Calculated properties

Within HSE06, NiFeSi$_{8}$ in Cmmm is found to have a lowest zone-center optical phonon frequency (negative if imaginary) of 62.74 cm⁻¹.

Cs2PbH4 in I4/mmm was studied in r2SCAN, where its lowest zone-center optical phonon frequency (negative if imaginary) equals -1139 cm⁻¹.